Task: estimate the DFT-PBEsol result for a (110)-oriented SrAgO2 surface [C2/m] (20.0-Å-thick slab).
Answer: work function 5.4 eV

Task: estimate the DFT-PBEsol result for substitutional Cu on the Co site (Cu(Co)) in rubidium cobalt fluoride [P4/mmm] (1-in-6 replacement).
Answer: lattice constant a 4.050 Å, lattice constant c 4.155 Å, mean distance from the doped site to its 6 nearest neighbours 2.117 Å and change in volume per atom 0.412 %

Task: estimate the rMS-RPBEl result for a (0001)-oriented NbRu3 surface [P63/mmc] (6.5-Å-thick slab) (remark: doubtful: it includes the strain energy of another functional's geometry).
Answer: surface energy 2.4 J/m2

Q: What does DFT-HSE06 give for a neutral Au-site vacancy (V(Au)) (site 2 of 6) in Au12AgIn3 [Amm2] (32-atom supercell, elemental reference states) (remark: doubtful: it includes the strain energy of another functional's geometry)?
A: The formation energy is 0.5 eV.

Q: What does PET-OMat-S (machine-learned potential) give for Y2SnC [P63/mmc]?
A: The shear modulus (Hill average) is 47.09 GPa, the Young's modulus (Hill average) is 116.3 GPa, the elastic constant C11 is 142.8 GPa, the elastic constant C12 is 39.49 GPa, the elastic constant C13 is 36.74 GPa and the elastic constant C33 is 145.3 GPa.

Task: estimate the GW (G₀W₀@r²SCAN) result for a neutral Pb-site vacancy (V(Pb)) (site 2 of 4) in Pb7SnSe8 [P-1] (32-atom host supercell).
Answer: calculated widest gap near the Fermi level 0.780 eV and calculated gap between filled and empty levels 0.780 eV

Q: What does DFT (LDA) give for Ca4Pt4SiGe3 [R3] (remark: doubtful: it includes the strain energy of another functional's geometry)?
A: The formation energy is -0.9 eV/atom.

Q: What does vdW-DF-cx give for a (010)-oriented Ag4Al3 surface [Cm] (4.4-Å-thick slab)?
A: The density of states within about 0.2 eV of the Fermi level is 0.469 states/eV per atom.

Q: What does DFT-PBEsol give for a neutral Gd vacancy in CsGdS2 [R-3m] (28-atom cell)?
A: The net spin moment of the cell is 39 μB and the largest spin moment on one atom is 6.904 μB.

Task: estimate the SevenNet-l3i5 (machine-learned potential) result for a (001)-oriented Ag5In2Sn2 surface [P-1] (11.2-Å-thick slab).
Answer: surface energy 0.5 J/m2

Task: estimate the DFT-r2SCAN result for P substituting for Se in Al2TeSe4 [I4/m] (1 in 16).
Answer: net spin moment of the cell 0.994 μB and largest spin moment on one atom 0.245 μB

Task: estimate the DFT-r2SCAN result for a (100)-oriented NbNi2 surface [Cmcm] (7.8-Å-thick slab).
Answer: work function 5.1 eV

Task: estimate the DFT-HSE06 result for a (101)-oriented RhNi2Zn3 surface [P4/mmm] (11.0-Å-thick slab) (remark: doubtful: it includes the strain energy of another functional's geometry).
Answer: surface energy 2.0 J/m2

Task: estimate the r²SCAN+D3(BJ) result for the (100) surface of SrAg2GaS4 [I-42m] (13.5 Å film) (remark: doubtful: the cells may differ in a second way, such as a distortion that only some of them made, so their differences needn't come from the stated change).
Answer: density of states within about 0.2 eV of the Fermi level 0.401 states/eV per atom

Q: What does DFT-r2SCAN give for a (010)-oriented Sc2FeSi2 surface [C2/m] (5.9-Å-thick slab)?
A: The calculated band gap is 0.0 eV.

Task: estimate the HSE06+D3(BJ) result for Nb4MoSSe9 [R3m].
Answer: largest spin moment on one atom 0.720 μB

Q: What does DFT-HSE06 give for a (010)-oriented Hf2NiSi2 surface [C2/m] (5.8-Å-thick slab) (remark: doubtful: it includes the strain energy of another functional's geometry)?
A: The surface energy is 2.6 J/m2.

Q: What does optB88-vdW give for a neutral Na-on-Lu antisite in NaCaLuH6 [P-6] (54-atom cell, from the pure elements) (remark: doubtful: it includes the strain energy of another functional's geometry)?
A: The formation energy is 6.7 eV.

Task: estimate the DFT-HSE06 result for a (001)-oriented Mg2GeSi2O8 surface [C2/m] (15.2-Å-thick slab).
Answer: electron affinity 3.5 eV

Task: estimate the r²SCAN+SOC result for AgCu5 [Cmmm].
Answer: formation energy 0.1 eV/atom

Task: estimate the HISS+SOC result for a (110)-oriented tantalum nitride surface [I41md] (9.2-Å-thick slab) (remark: doubtful: it includes the strain energy of another functional's geometry).
Answer: surface energy 3.5 J/m2

Task: estimate the DFT-r2SCAN result for a (010)-oriented vanadium dioxide surface [P-1] (5.0-Å-thick slab).
Answer: mean distance to the nearest neighbour 1.738 Å, distance between the film's outermost nuclei 3.816 Å and shortest distance between two atoms 1.663 Å

Task: estimate the SevenNet-0 (machine-learned potential) result for CrAlF6 [R-3] (remark: without LO-TO splitting).
Answer: highest zone-center phonon 616 cm-1

Q: What does MS0 give for K3Sb2 [C2/c]?
A: The density of states within about 0.4 eV of the Fermi level is 0.696 states/eV per atom.